formula & space group & theory & result \\
\hline
Cd$_2$SnGeP$_3$As & P1, No. 1 & r2SCAN & mean Sn–neighbor distance (4 nearest neighbors) 2.545 Å \\
Cu$_4$Zn$_2$SnGeSe$_8$ & C2, No. 5 & PBEsol & mean Sn–neighbor distance (4 nearest neighbors) 2.573 Å; mean Ge–neighbor distance (4 nearest neighbors) 2.442 Å \\
Sn$_5$GeSi$_6$N$_{16}$ & P1, No. 1 & r2SCAN & mean Sn–neighbor distance (4 nearest neighbors) 2.025 Å \\
Si$_6$CSn$_4$Ge & P1, No. 1 & r2SCAN & mean Sn–neighbor distance (4 nearest neighbors) 2.590 Å \\